Within r2SCAN, harmonic, Pd14AgSb [I4/mmm] is found to have a r2SCAN frequency of the lowest optical mode at Γ (negative values denote imaginary frequencies) of 79 cm^-1, a highest zone-centre mode frequency from r²SCAN, neglecting LO–TO splitting of 211 cm^-1, a DFT (r2SCAN) frequency of the lowest-lying period-doubling lattice mode (imaginary taken as negative) of 33 cm^-1, a largest imaginary phonon frequency (r2SCAN, given as negative, 0 if none) of 0 cm^-1, a highest phonon frequency calculated with r2SCAN of 218 cm^-1 and an average phonon frequency ⟨ω⟩ calculated with r2SCAN of 137 cm^-1. Within hybrid DFT (HSE06), SmRb3P2S8 [P2_1, #4] (remark: 4f levels left out) is found to have a calculated E_gap of 3.14 eV. Within DFT (r2SCAN), LaYAu3 [Cmcm] is found to have a Wulff shape elongation of 1.03, a flatness of the equilibrium crystal habit of 1.1, a weighted surface energy γ̄ (Wulff shape) of 0.98 J m⁻², a ΔE_f (5 nm particle) of -0.726 eV/atom and a Wulff shape sphericity Ψ of 0.94. C2N2 [Pa-3, #205] was studied in r2SCAN+rVV10, where its electron DOS mass equals 23.56 m_0, its m*_DOS,h equals 10.59 m_0, its minimum energy separation to the next conduction band for states near the CBM equals 0.00 eV, its lightest principal electron mass equals 6.56 m_0, its maximum directional electron effective mass equals 6.56 m_0 and its abs(E_c↑ − E_c↓) equals 0.00 eV.